With PBEsol on rescaled r2SCAN geometries (VASP), we obtain for N on C's site at the stacking fault (4,1) on (0001) in SiC (space group P63mc) (4H polytype, Zhdanov numbers counted towards the Si face, charge +1, relative to its hexagonal site in the bulk on the polar fault's lower-energy side) (remark: not checked against measurements; uncertain by about 0.005 eV from the potential step across the fault) a site energy (0.3 Å from the fault's middle towards the anion face, in cubic stacking) of 0.089 eV, a site energy (2.2 Å from the fault's middle towards the cation face, in cubic stacking) of 0.169 eV and a site energy (2.8 Å from the fault's middle towards the anion face, in cubic stacking) of 0.035 eV.